First-principles data

gas-phase ligand exchange Mo((CH3)3CN)2(N(CH3)2)2 + Si2H6 → MoH((CH3)3CN)2(N(CH3)2) + CH3N(CH3)SiH2SiH3 by ωB97M-V//ωB97X-D3(BJ) => Eckart tunnelling correction κ for the highest-energy TS at 100 °C 1, Eckart tunnelling correction κ for the highest-energy TS at 200 °C 1, Eckart tunnelling correction κ for the highest-energy TS at 300 °C 1, Eckart tunnelling correction κ for the highest-energy TS at 400 °C 1